crystal & system & method & remark & thermodynamic transition level ε(0/-1) referenced to the valence band maximum of monoclinic HfO₂ [eV] & energy of the monoclinic HfO₂ CBM above the (0/-1) defect transition level [eV] & thermodynamic transition level ε(0/-1) relative to the valence band maximum of amorphous SiO₂ [eV] & E_C − E_t (0/-1, a-SiO₂) [eV] \\
\hline
interstitial O near the monoclinic HfO₂(001)/amorphous SiO₂ interface & 5.4 Å into the amorphous SiO2 from interface 2, bonded to 2 Si at charge 0, bonded to 2 Si at charge -2 & DFT-HSE06 & one site in one model; a metastable level; the defect moves or rebonds away from this site; this method missed its lab check & 2.63 & 3.05 & 3.19 & 4.29 \\